c-indium oxide, La substituting for In, C2 site of the In sublattice, net charge +2
functional: PBEsol
remark: rough, as an atom is too loosely held to be harmonic
minimum principal value of the onsite force-constant tensor Φ_ii of the lanthanum atom: 13.5 eV/Å²
intermediate principal on-site spring constant k_mid of lanthanum: 16.5 eV/Å²
on-site spring constant k_max of lanthanum in the direction of greatest stiffness: 22.0 eV/Å²